First-principles data

Q: What does GGA-PBEsol give for Cl substituting for Co at the coincidence interface of Si-terminated CoSi2(111) with Ru(0001) (one solute atom per 0.86 nm², matched at 7:13 surface cells, rotated by 5.2°, Ru strained by 2% and 2%) (remark: not checked against measurements; an idealized interface, with no sites tried inside the Ru)?
A: The impurity segregation energy at the most favourable site with respect to a substitutional lattice site in bulk CoSi2 (negative = exothermic) is -0.77 eV.

Task: estimate the r²SCAN result for Cu substituting for Si at the coincidence interface of Si-terminated CoSi2(111) with bcc Ta(110) (one solute atom per 1.22 nm², matched at 5:8 surface cells, rotated by 24.7°, Ta strained by 0.5% and -1.5%) (remark: not checked against measurements; an idealized interface, with no sites tried inside the Ta).
Answer: impurity segregation energy at the most favourable site with respect to a substitutional lattice site in bulk CoSi2 (negative = exothermic) -0.70 eV

Q: What does GGA-PBEsol give for Cu on a Si site at the Si-terminated CoSi2(111)/N-terminated wurtzite AlN(000-1) coincidence interface (areal solute density 1/1.10 nm⁻², commensurate 9:13 surface cells, θ = 13.9°, ε(AlN) = 0.7%, 0.7%) (remark: not checked against measurements; an idealized interface, with no sites tried inside the AlN)?
A: The impurity segregation energy at the most favourable site with respect to a substitutional lattice site in bulk CoSi2 (negative = exothermic) is -1.11 eV.

Q: What does r²SCAN give for ruthenium substituting for cobalt at the Σ5 (310)[001] symmetric tilt grain boundary in fluorite CoSi2 (Co substitutional site, 0.2 Å off the boundary plane, 1 solute/0.89 nm²) (remark: not checked against measurements)?
A: The solute segregation energy, referenced to a substitutional site in bulk CoSi2 (negative values favour segregation) is -1.03 eV.